DFT results

When Co4NiPd3 (space group R-3m) is calculated with r2SCAN, the magnetic moment per atom is 1.2 μB/atom. We ran r2SCAN on Sn2Te5 (space group C2/m, no. 12) and found that its V/N is 37 Å³ per atom. When N (space group P-1) is calculated with HSE06+D3(BJ), the me* is 1.21 mₑ. When ordered Ga0.875Al0.125S (space group P3m1, no. 156) (ε_biax = -1% in the (0001) plane) is calculated with TASK, the calculated smallest direct gap is 3.342 eV. We ran PBEsol on Ni2Mo3Nb3 (space group P4mm, no. 99) and found that its V/N is 15 Å³ per atom. When ordered W0.5Mo0.5IrCo2 (space group Amm2, no. 38) (biaxially strained by +1% in the (001) plane, cell otherwise fixed) is calculated with PBEsol, the density of states within about 0.2 eV of the Fermi energy is 0.781 states/eV per atom, the spin polarization near the Fermi level is 6.71 %, the largest local spin magnetic moment μ_spin is 0.588 μB, the energy difference ΔE with respect to the unstrained lattice is 5.482 meV atom⁻¹ and the mean in-plane normal stress in the tension-positive convention is 6.947 GPa. We ran SevenNet-l3i5 (machine-learned potential) on ordered Cd0.25Mg0.5Zn0.25S (space group P3m1, no. 156) and found that its formation energy from the elements is -1.1 eV/atom. When ScCr2AlO6 (space group R3) is calculated with r2SCAN, the magnetic moment per atom is 0.6 μB/atom. When Cu5In4Co (space group P3m1, no. 156) is calculated with PET-OMat-S (machine-learned potential), the formation energy from the elements is 0.3 eV/atom. We ran r²SCAN+D4 on Zn3Hg2MgTe6 (space group Pmm2, no. 25) (at 2 GPa) and found that its calculated energy band gap is 1.1 eV. When PbZnP2 (space group Aem2, no. 39) is calculated with r2SCAN, the density ρ is 5.809 g/cm³, the mean nearest-neighbour (NN) spacing is 2.429 Å, the a-axis length is 8.141 Å, the lattice constant b is 8.145 Å, the lattice constant c is 11.54 Å and the mean bond length between the Pb site and its 4 nearest neighbours is 2.621 Å. When Mg4NaBa3 (space group P4/mmm, no. 123) is calculated with PET-MAD-S 1.6 (machine-learned potential), the lowest zone-center optical phonon frequency (negative if imaginary) is 33.90 cm⁻¹. We ran PBEsol on LaNb2Al4 (space group I4/mmm) and found that its density ρ is 5.432 g/cm³, its mean nearest-neighbour (NN) spacing is 2.746 Å, its a-axis length is 7.019 Å, its lattice constant c is 5.369 Å and its mean bond length between the La site and its 20 nearest neighbours is 3.431 Å. When Ga4AlP2As3 (space group Imm2) (+2.4% biaxial strain in the (010) plane) is calculated with PBEsol, the me* is 0.06 mₑ. We ran PBEsol on Ir6AgRh (space group P4/mmm, no. 123) and found that its lowest zone-center optical phonon frequency (negative if imaginary) is 97.46 cm⁻¹. We ran r2SCAN on Cu3Ag5 (space group P2/m, no. 10) and found that its minimum first-shell coordination distance d_min of Cu is 2.487 Å and its longest Cu–neighbour distance in the first coordination sphere is 3.103 Å.